First-principles data

Compound	Space group	System	Method	Remark	Result	experiment
O2Te	Fdd2, no. 43	+2% uniaxial strain parallel to [010]	HSE06 hybrid DFT	-	lattice parameter a 8.095 Å; unit-cell parameter b 10.54 Å; unit cell dimension c 4.580 Å; density 5.424 g/cm3; mean NN distance 1.872 Å; shortest O–neighbor distance in the first coordination shell 1.872 Å	unstrained O2Te (phase not stated): density = 5.91 g/cm³ (one of two forms listed, form not named)
As2BrIZn4	I-4, no. 82	-	DFT (PBEsol)	doubtful	static k value 14.3	-